Computed values

## hydroxylated α-cristobalite SiO₂(101) (single silanols, 4.9 OH/nm²), band of the O-H stretch of hydrogen-bonded OH bonded to Si (one mode per cell) at the reacting site before the step O-HfCl3* + N2H4 → O-HfCl2(NHNH2)* + HCl (earlier: HfCl4 binds at O-H and loses Cl as HCl), simulation cell of 1.6 nm²
r2SCAN+rVV10 results
remark: not checked against measurements
IR intensity per cell with the field normal to the surface: 110 km/mol